Relaxed structures from a DFT study of one Zn atom on free-standing monolayer 1T-PtS2 with one S vacancy in the upper face

They can include metastable forms and reference structures, such as a clean host or a free molecule. Learned potentials proposed many of the starting structures, and made any amorphous part.

A slab (Pt16S31Zn), relaxed in r2SCAN+rVV10:
48
Lattice="14.0943 0 0 -7.0471 12.206 0 0 0 16" pbc="T T F"
S 0.013 2.041 5.986
S 3.525 2.041 6.041
S 6.997 2.095 6.018
S 5.308 5.021 6.019
S -1.755 5.095 6.03
S 1.785 5.104 6.026
S -3.517 8.145 6.03
S 0.021 8.154 6.035
S -5.277 11.205 5.985
S -1.739 11.207 6.026
S 5.318 11.213 6.022
S 10.567 2.044 6.062
S 8.815 5.094 6.071
S 7.049 8.136 6.061
S 3.551 8.189 6.065
S 1.816 11.195 6.064
Pt 1.722 0.999 7.205
Pt 12.423 1.017 7.22
Pt 7.088 10.259 7.219
Pt 5.269 1.03 7.287
Pt 8.819 1.035 7.279
Pt 0.018 4.077 7.254
Pt 3.522 4.056 7.288
Pt 7.057 4.08 7.322
Pt 10.595 4.063 7.303
Pt -1.749 7.133 7.276
Pt 1.784 7.138 7.283
Pt 5.302 7.127 7.279
Pt 8.812 7.151 7.302
Pt -3.512 10.19 7.253
Pt 0.022 10.19 7.283
Pt 3.57 10.204 7.323
S 3.467 0.004 8.508
S 7.051 0.028 8.516
S -1.703 3.024 8.512
S 1.733 3.008 8.508
S -3.509 6.116 8.529
S 0.018 6.11 8.515
S 3.545 6.101 8.516
S -5.284 9.228 8.511
S -1.752 9.175 8.515
S 1.781 9.171 8.547
S 10.669 0.051 8.577
S 5.279 3.053 8.552
S 8.82 3.057 8.552
S 7.054 6.117 8.552
S 5.375 9.223 8.576
Zn 5.367 11.245 10.015

A slab (Pt16S31Zn), relaxed in r2SCAN+rVV10:
48
Lattice="14.0943 0 0 -7.0471 12.206 0 0 0 16" pbc="T T F"
Zn 11.954 1.232 6.357
S 10.06 2.33 6.621
S 6.959 2.049 7.092
S 3.588 2.059 7.128
S -1.742 5.083 7.083
S 1.76 5.071 7.146
S 5.254 5.104 7.142
S 8.752 5.155 7.093
S -3.513 8.124 7.144
S 0.008 8.133 7.134
S 3.536 8.147 7.146
S 7.058 8.069 7.129
S -5.245 11.165 7.128
S -1.745 11.187 7.143
S 1.775 11.174 7.083
S -0.016 1.973 7.175
S 5.333 11.233 7.177
Pt 1.769 0.938 8.336
Pt 8.802 1.042 8.251
Pt 10.546 4.063 8.252
Pt 7.12 10.205 8.337
Pt 5.284 1.012 8.403
Pt -0.024 4.048 8.371
Pt 3.501 4.047 8.407
Pt 7.022 4.083 8.355
Pt -1.747 7.101 8.374
Pt 1.77 7.116 8.387
Pt 8.813 7.124 8.404
Pt 5.293 7.15 8.407
Pt -3.494 10.155 8.387
Pt 0.024 10.169 8.373
Pt 3.53 10.203 8.372
Pt 12.525 0.907 8.715
S 8.814 3.049 9.52
S 7.126 0.017 9.598
S 10.577 0.049 9.605
S 1.726 2.979 9.624
S 12.294 3.022 9.605
S 5.287 3.054 9.639
S 10.596 6.027 9.599
S 0.008 6.061 9.61
S 3.522 6.104 9.643
S 7.047 6.1 9.64
S -1.727 9.135 9.635
S -5.289 9.193 9.627
S 1.802 9.17 9.609
S 5.331 9.222 9.625
S -3.559 12.191 9.626

A slab (Pt16S31Zn), relaxed in r2SCAN+rVV10:
48
Lattice="14.0943 0 0 -7.0471 12.206 0 0 0 16" pbc="T T F"
S 7.045 2.038 6.71
S 3.628 2.097 6.655
S 10.462 2.097 6.656
S -1.761 5.082 6.729
S 1.756 5.082 6.729
S 5.285 5.086 6.711
S 8.805 5.086 6.711
S 7.045 8.016 6.658
S -3.528 8.143 6.73
S -0.002 8.138 6.726
S 3.524 8.144 6.73
S -1.77 11.189 6.73
S 1.766 11.189 6.73
S -0.002 2.011 6.78
S -5.309 11.201 6.781
S 5.304 11.202 6.782
Pt 1.784 1.032 8.006
Pt 5.288 1.024 7.965
Pt 8.801 1.024 7.966
Pt 12.306 1.032 8.008
Pt -0.002 4.069 7.986
Pt 3.529 4.071 7.965
Pt 7.045 4.07 7.959
Pt 10.561 4.071 7.966
Pt -1.764 7.121 7.974
Pt 1.759 7.121 7.974
Pt 5.286 7.114 7.967
Pt 8.804 7.113 7.967
Pt 7.045 10.145 8.01
Pt -3.526 10.173 7.989
Pt -0.002 10.172 7.974
Pt 3.522 10.173 7.989
S 3.534 0.007 9.232
S 7.045 0 9.224
S 10.555 0.007 9.233
S 1.771 3.061 9.231
S 5.291 3.057 9.215
S 8.799 3.057 9.215
S 12.319 3.061 9.232
S -3.524 6.105 9.225
S -0.002 6.109 9.224
S 3.52 6.105 9.224
S 7.045 6.095 9.216
S 5.281 9.141 9.234
S 8.808 9.141 9.234
S -1.759 9.153 9.225
S 1.754 9.153 9.224
Zn -0.001 0.003 9.345

A slab (Pt16S31Zn), relaxed in r2SCAN+rVV10:
48
Lattice="14.0943 0 0 -7.0471 12.206 0 0 0 16" pbc="T T F"
Zn -0.002 0.001 5.961
S -0.002 2.037 7.375
S -5.286 11.189 7.376
S 5.282 11.189 7.375
S 7.045 2.039 7.537
S 3.552 2.053 7.5
S 10.538 2.053 7.5
S -1.762 5.09 7.518
S 1.758 5.09 7.518
S 5.287 5.085 7.537
S 8.803 5.085 7.537
S -3.522 8.139 7.518
S -0.002 8.139 7.512
S 3.518 8.139 7.518
S 7.045 8.104 7.499
S -1.762 11.187 7.518
S 1.758 11.187 7.518
Pt 1.718 0.994 8.614
Pt 12.372 0.994 8.614
Pt 7.045 10.221 8.614
Pt 5.263 1.016 8.768
Pt 8.827 1.016 8.768
Pt -0.002 4.075 8.756
Pt 3.509 4.054 8.768
Pt 7.045 4.07 8.791
Pt 10.581 4.054 8.768
Pt -1.764 7.121 8.757
Pt 1.76 7.121 8.757
Pt 5.291 7.14 8.768
Pt 8.799 7.14 8.768
Pt -3.521 10.17 8.756
Pt -0.002 10.173 8.757
Pt 3.517 10.17 8.755
S 3.427 0.012 9.954
S 7.045 0.004 10.003
S 10.663 0.012 9.954
S 1.721 2.965 9.954
S 5.274 3.047 10.031
S 8.816 3.047 10.031
S 12.369 2.965 9.954
S 3.524 6.103 10.004
S 7.045 6.115 10.031
S 10.566 6.103 10.004
S -0.002 6.167 10.039
S -1.709 9.124 10.039
S 1.705 9.124 10.039
S 5.34 9.233 9.954
S 8.75 9.233 9.954

A slab (Pt16S31Zn), relaxed in r2SCAN+rVV10:
48
Lattice="14.0943 0 0 -7.0471 12.206 0 0 0 16" pbc="T T F"
S -5.081 11.244 6.497
S 5.077 11.244 6.497
S -0.002 2.053 6.582
S 3.618 2.111 6.617
S 10.472 2.111 6.617
S -1.764 11.22 6.621
S 1.76 11.22 6.621
S 7.045 2.102 6.686
S -1.776 5.09 6.68
S 1.771 5.09 6.68
S -0.002 8.129 6.666
S 5.321 5.152 6.802
S 8.769 5.152 6.802
S -3.548 8.1 6.768
S 3.544 8.1 6.768
S 7.045 8.358 7.327
Zn 7.045 11.226 7.605
Pt 1.767 1.042 7.773
Pt 12.322 1.042 7.773
Pt 5.276 1.037 7.907
Pt 8.814 1.037 7.907
Pt -0.002 4.055 7.89
Pt -3.474 10.184 7.922
Pt -0.002 10.191 7.875
Pt 3.47 10.184 7.922
Pt 3.512 4.06 7.951
Pt 7.045 4.078 8.027
Pt 10.578 4.06 7.951
Pt -1.745 7.109 7.952
Pt 1.74 7.109 7.952
Pt 5.216 7.11 8.157
Pt 8.874 7.109 8.157
S 3.482 0.035 9.108
S 7.045 0.002 9.141
S 10.608 0.035 9.108
S 1.723 2.977 9.112
S 12.367 2.977 9.112
S 5.263 3.031 9.217
S 8.827 3.031 9.217
S -0.002 6.072 9.185
S -1.713 9.173 9.17
S 1.709 9.173 9.17
S -3.43 6.037 9.256
S 3.425 6.038 9.256
Pt 7.045 9.449 9.326
S 7.045 6.053 9.4
S -4.84 9.095 9.504
S 4.836 9.096 9.503

A slab (Pt16S31Zn), relaxed in r2SCAN+rVV10:
48
Lattice="14.0943 0 0 -7.0471 12.206 0 0 0 16" pbc="T T F"
S 7.045 7.821 6.603
Zn 7.045 10.102 6.603
S -5.077 11.307 6.567
S 5.073 11.307 6.566
S -0.002 2.028 6.826
S 3.533 2.043 6.927
S 10.557 2.043 6.927
S -1.776 5.076 6.911
S 1.772 5.076 6.911
S 5.263 5.055 6.947
S 8.827 5.055 6.946
S -3.543 8.126 6.862
S -0.002 8.134 6.906
S 3.539 8.126 6.863
S -1.758 11.173 6.915
S 1.754 11.173 6.915
S 7.045 2.015 6.95
Pt 1.648 0.952 8.061
Pt 12.441 0.952 8.061
Pt -0.002 4.046 8.12
Pt -1.778 7.12 8.137
Pt 1.774 7.12 8.137
Pt 5.319 7.148 8.107
Pt 8.772 7.148 8.107
Pt -3.585 10.166 8.079
Pt 3.581 10.167 8.079
Pt 5.246 0.993 8.18
Pt 8.844 0.993 8.18
Pt 3.509 4.048 8.191
Pt 10.581 4.048 8.191
Pt 7.045 4.051 8.186
Pt -0.002 10.164 8.165
Pt 7.046 10.761 9.012
S 1.698 2.946 9.371
S 12.392 2.946 9.371
S 5.273 3.029 9.433
S 8.817 3.03 9.433
S -0.002 6.095 9.382
S 3.55 6.137 9.399
S 7.045 6.125 9.383
S 10.54 6.137 9.399
S -1.826 9.161 9.38
S 1.822 9.161 9.38
S 5.373 9.243 9.357
S 8.718 9.242 9.357
S -3.635 12.171 9.356
S -0.002 12.194 9.412
S 3.631 12.172 9.356

A slab (Pt16S31Zn), relaxed in r2SCAN+rVV10:
48
Lattice="14.0943 0 0 -7.0471 12.206 0 0 0 16" pbc="T T F"
S -4.969 11.479 6.39
S -3.517 8.139 6.618
S 5.268 11.186 6.559
S -1.647 11.267 6.617
S 0.014 2.021 6.724
S 3.592 2.103 6.723
S 7.097 2.092 6.728
S 10.582 2.077 6.691
S -1.748 5.069 6.718
S 0.035 8.132 6.697
S 1.834 11.198 6.681
S 1.772 5.08 6.787
S 8.817 5.087 6.759
S 6.888 8.047 6.797
S 3.532 8.09 6.834
S 5.29 5.152 6.853
Pt 7.332 10.231 7.214
Pt -3.44 10.251 7.784
Pt 1.816 1.075 7.865
Pt 5.332 1.056 7.94
Pt -1.763 7.132 7.919
Pt 8.791 7.146 7.929
Pt 0.039 10.192 7.912
Pt 12.421 0.938 7.958
Pt 8.868 1.028 7.954
Pt -0.006 4.053 7.988
Pt 3.523 4.069 8.049
Pt 7.073 4.09 8.03
Pt 10.601 4.061 7.985
Pt 1.74 7.109 8.031
Pt 3.508 10.142 7.992
Pt 5.25 7.125 8.172
S -5.318 9.343 8.876
S 3.548 0.006 9.123
S -1.76 9.185 9.126
S 7.088 0.011 9.171
S 8.846 3.044 9.235
S 12.358 2.976 9.216
S -3.514 6.143 9.178
S -0.052 6.102 9.228
S 1.716 9.169 9.238
Zn 6.113 10.995 9.217
S 3.571 12.194 9.209
S 1.724 2.997 9.253
S 5.31 3.05 9.272
S 7.107 6.125 9.304
S 3.44 6.066 9.367
S 4.928 9.065 9.61
